Formula	Symmetry	Case	Functional	Remark	Result
La$_{2}$Ir$_{3}$InSi$_{4}$	P$\bar{4}$m2	under an applied pressure of 1.5 GPa	HSE06	doubtful	density of states N(E) averaged over approximately E$_{F}$ ± 0.2 eV 0.382 states/eV per atom
CrFe$_{2}$Rh	I4/mmm	-	MACE-MPA-0 (machine-learned potential)	-	C44 122.8 GPa; Hill-averaged Poisson ratio 0.259; v$_{L}$ (polycrystal) 5.449 km s⁻¹; transverse wave speed c$_{T}$ in a polycrystalline solid 3.109 km s⁻¹; Debye temperature Θ$_{D}$ from the average sound velocity 443.8 K
Mg$_{2}$Hg$_{5}$S$_{5}$Se$_{2}$	Cm	-	PET-OMat-S (machine-learned potential)	-	incompressibility 48 GPa
Rb$_{2}$SiAsP	Ima2	-	HSE12s	-	calculated minimum direct band gap 2.295 eV